| crystal | space group | system | functional | remark | result | experiment |
|---|---|---|---|---|---|---|
| platinum boride (Pt2B) | - | (10-11)-oriented film, approx. thickness 10 Å, Pd instead of the outermost Pt | WC | - | workfunction 5.02 eV | - |
| Ba3Mg2Al7 | C2/m | neutral Mg vacancy, 36-atom cell | PBEsol | - | DOS within ~0.4 eV of EF 0.472 states/eV per atom | - |
| thallium bismuth chloride (TlBi2Cl7) | P-1 | neutral vacant Cl site (Va_Cl) (site 2 of 7), 40-atom cell, μi = μi(pure element) | LDA | doubtful: it includes the strain energy of another functional's geometry | defect formation enthalpy ΔHf 3.28 eV | - |
| MgNbOsGa intermetallic | F-43m | - | HSE06 | - | theoretical Eg (direct) 1.404 eV | - |
| chalcopyrite CuAlS2 | - | Pb-on-Al substitution (Pb_Al), 1 of 8 replaced | PET-OMat-S (machine-learned potential) | - | substitution energy E_sub 2.79 eV | - |
| Rh2Al5 intermetallic | P6_3/mmc | Zn-on-Rh substitution (Zn_Rh) (12-fold site), 1 of 8 replaced | r²SCAN+SOC | - | DOS within ~0.4 eV of EF 0.242 states/eV per atom | - |
| Pt7Ag6 intermetallic | R-3m | neutral vacant Ag site (Va_Ag) (16-fold site), in the silver-rich limit, using a cell of 52 atoms | r²SCAN+SOC | doubtful: it includes the strain energy of another functional's geometry | defect formation enthalpy ΔHf 0.95 eV | - |
| Ca3La2 intermetallic | R-3m | - | PBEsol | without LO-TO splitting | maximum zone-center phonon frequency (no LO-TO splitting) 147 cm-1 | - |
| rock-salt ScSe | Fm-3m | Pt-on-Sc substitution (Pt_Sc), 1 of 16 replaced | r2SCAN | - | lattice parameter a 5.500 angstrom; average distance from the dopant site to its 6 nearest neighbors 2.583 angstrom; atomic volume change ΔΩ/Ω0 2.140 % | - |
| Y2RuNi | P4/mmm | Lu substituting for Y, 1 in 16 | r²SCAN+SOC | - | substitution energy E_sub -0.25 eV | - |
| barium copper phosphide (BaCu2P2) | I4/mmm | - | vdW-DF2 | - | DOS within ~0.2 eV of EF 0.524 states/eV per atom | - |
| Cd2SnGeP4 | I-4 | - | r2SCAN | - | harmonic average of the effective mass of holes over crystal directions 0.186 m_0 | - |
| niobium vanadium antimonide (NbVSb4) | Cm | Ta-on-Nb substitution (Ta_Nb), 1 of 6 replaced | r²SCAN+SOC | - | DOS within ~0.4 eV of EF 0.304 states/eV per atom | - |
| lanthanum palladium arsenide (La2PdAs) | Cmcm | (001) surface, 8.7 Å thick | PET-OMat-S (machine-learned potential) | - | γ_surf 0.95 J/m² | - |
| MnPt4Ni5 intermetallic | P4/m | (101) surface, 9.2 Å thick | r2SCAN | - | workfunction 4.70 eV | - |
| theta-Al2Cu | - | Cd-on-Cu substitution (Cd_Cu), 6.25% Cd-doped | r2SCAN | - | DOS within ~0.4 eV of EF 0.323 states/eV per atom | - |
| Bi2Sb2S3Se3 | - | Si-on-Sb substitution (Si_Sb) (6-fold site) in a sheet, 1 of 12 replaced | PBEsol | doubtful | net μ_spin per cell 0.998 μ_B | - |
| K5H4F | Immm | (100) surface, 7.8 Å thick | HSE06 | - | height difference between the highest and lowest nuclei in the film 5.814 angstrom; shortest interatomic distance 2.521 angstrom | - |
| LaAgPb intermetallic | P6_3mc | (11-20) surface, 4.9 Å thick | r2SCAN | - | γ_surf 0.94 J/m² | - |
| iron cobalt silicide (Fe2Co3Si3) | Amm2 | - | LDA | - | orbital moment of the most magnetic element 0.021 μ_B | - |
| MoIr7 intermetallic | Fm-3m | Ni-on-Ir substitution (Ni_Ir) (next to 10 Ir and 2 Mo), 1 of 28 replaced | r2SCAN | - | lattice parameter a 7.690 angstrom; average distance from the dopant site to its 12 nearest neighbors 2.706 angstrom; atomic volume change ΔΩ/Ω0 -0.625 % | - |
| NiAgAl2 intermetallic | P4/mmm | Fe-on-Ni substitution (Fe_Ni), 1 of 8 replaced | PBEsol+SOC | - | DOS within ~0.4 eV of EF 0.315 states/eV per atom; maximum local spin moment 0.913 μ_B; maximum absolute local orbital moment 0.022 μ_B | - |
| tungsten aluminum carbide (WAlC2) | P3m1 | - | BLYP | - | DOS within ~0.4 eV of EF 0.401 states/eV per atom | - |
| Y4CoAg intermetallic | C2/c | (100) surface, 4.1 Å thick | MACE-MPA-0 (machine-learned potential) | - | γ_surf 1.14 J/m² | - |
| zirconium titanium arsenide (ZrTiAs2) | P6_3mc | (11-20) surface, 9.2 Å thick | GAM | - | workfunction 3.92 eV | - |
| SnGe12Si3 | Pm | neutral vacant Si site (Va_Si) (site 1 of 3), 32-atom cell, μi = μi(pure element) | r2SCAN | - | defect formation enthalpy ΔHf 2.67 eV | - |
| zirconium titanium silicide (Zr2TiSi2) | P4/mbm | - | r2SCAN | - | ΔHf -0.90 eV per atom | - |
| orthorhombic perovskite BaTiO3 | - | Se-on-Ti substitution (Se_Ti), 1 of 6 replaced | HSE06 | doubtful: the cells may differ in a second way, such as a distortion that only some of them made, so their differences needn't come from the stated change | theoretical largest spacing between adjacent energy levels near the Fermi level 4.346 eV; theoretical HOMO-LUMO gap 4.346 eV | undoped BaTiO3 (perovskite, P4mm): band gap 3.3 eV (approximate) |
| TaNb3Mo | P-1 | (100) surface, 10.3 Å film | HISS+SOC | doubtful: it includes the strain energy of another functional's geometry | γ_surf 2.77 J/m² | - |
| LaPd6Bi intermetallic | P4/mmm | neutral vacant La site (Va_La), 32 atoms/cell | HLE17 | - | DOS within ~0.4 eV of EF 0.376 states/eV per atom | - |
| iron aluminum silicide (Fe14AlSi) | P4/mmm | - | BEEF-vdW | - | DOS within ~0.4 eV of EF 0.848 states/eV per atom; spin polarisation near the Fermi level -23.29 %; maximum local spin moment 2.486 μ_B | - |
| magnesium hafnium titanium nitride (Mg2HfTiN4) | P2/m | neutral vacant Mg site (Va_Mg) (site 1 of 2), 32-atom cell, μi = μi(pure element) | HSE06 | doubtful: it includes the strain energy of another functional's geometry | defect formation enthalpy ΔHf 6.27 eV | - |